vdW-DF2 run on adsorbed N atom on the bare (0001) surface of rhenium, adsorbate surface density 0.95 × 10¹⁸ m⁻² finished: shortest interfacial N-Re bond, adsorbate N to substrate Re = 1.99 Å